compound; case; theory; remark; work function Φ of the uncoated substrate [eV]
bare Cu(100) surface; ordered monolayer of the thiol C10H5F17S (R-SH → RS* + ½ H2, R = 1H,1H,2H,2H-perfluorodecyl), coverage 2.25 molecules nm⁻², 1 per surface cell; BEEF-vdW on rev-vdW-DF2 geometries; not checked against measurements; 4.73
bare Ta(110) surface; ordered monolayer of the thiol C12H26S (R-SH → RS* + ½ H2, R = dodecyl), coverage 4.35 molecules nm⁻², 1 per surface cell; optB88-vdW on rev-vdW-DF2 geometries; "not checked against measurements; noisy by about 0.05 eV"; 4.99